DFT-PBEsol predicts that Ni<sub>7</sub>AuSn<sub>8</sub> (P-3m1) has a bulk modulus of 124 GPa.

DFT-PBEsol gives B2 VRu a bulk modulus of 276 GPa.

vdW-DF2 predicts that V3In (P4/mmm) has a bulk modulus of 117 GPa.

DFT-r2SCAN predicts that CsRbPtCl<sub>4</sub>Br<sub>2</sub> (I-4m2) has a bulk modulus of 13 GPa.

rVV10 gives FeI<sub>4</sub> (I-42m) a bulk modulus of 16 GPa.

DFT-r2SCAN predicts that Mo<sub>2</sub>IrO<sub>6</sub> (P-3m1) (remark: not the ground state) has a bulk modulus of 296 GPa.

PET-OMat-S (machine-learned potential) gives Zr3Pd2Si4 (C2/m) a bulk modulus of 150 GPa.

SevenNet-l3i5 (machine-learned potential) predicts that CrRh4RuAl2 (P4/mmm) has a bulk modulus of 202 GPa.